First-principles data

KHI₂ (I4/mcm) by DD-r2SCANH → theoretical smallest direct gap 6.066 eV